Computed values

Q: What does r2SCAN meta-GGA give for CdGeHf₂Cl₁₂ (space group R3̄m, no. 166) (remark: doubtful: it includes the strain energy of another functional's geometry)?
A: The mixing enthalpy with respect to R3̄m CdHfCl₆ and R3̄m GeHfCl₆ is -0.839 meV per atom.